Crystal & Symmetry & Case & Theory & Remark & Result \\
\hline
CdMo6Se8 & R-3 & r2SCAN structure & LAK & - & Sharvin conductance per unit area through the (0001) plane 0.170 ×10¹⁵ S/m²; Sharvin conductance per unit area through the (10-10) plane 0.149 ×10¹⁵ S/m²; Sharvin conductance per unit area through the (11-20) plane 0.147 ×10¹⁵ S/m²; Sharvin conductance per unit area through the (10-11) plane 0.157 ×10¹⁵ S/m² \\
Al$_2$BaGe$_2$ & Pnma & r2SCAN cell and atomic positions, with c > a > b & r2SCAN with spin–orbit coupling & its Fermi surface is small, so slight doping could change this greatly & Sharvin conductance per unit area through the (001) plane 0.0146 ×10¹⁵ S/m²; Sharvin conductance per unit area through the (100) plane 0.0232 ×10¹⁵ S/m²; Sharvin conductance per unit area through the (010) plane 0.0351 ×10¹⁵ S/m²; Sharvin conductance per unit area through the (110) plane 0.0341 ×10¹⁵ S/m²; Sharvin conductance per unit area through the (101) plane 0.0205 ×10¹⁵ S/m²; Sharvin conductance per unit area through the (011) plane 0.0333 ×10¹⁵ S/m² \\
IrSiTi & Pnma & r2SCAN cell and atomic positions, with c > a > b & r2SCAN & - & Sharvin conductance per unit area through the (111) plane 0.424 ×10¹⁵ S/m² \\
BaGaGe & P6$_3$/mmc & relaxed using the r2SCAN functional & r2SCAN & - & Sharvin conductance per unit area through the (0001) plane 0.267 ×10¹⁵ S/m²; Sharvin conductance per unit area through the (10-10) plane 0.316 ×10¹⁵ S/m²; Sharvin conductance per unit area through the (11-20) plane 0.316 ×10¹⁵ S/m²; Sharvin conductance per unit area through the (10-11) plane 0.315 ×10¹⁵ S/m² \\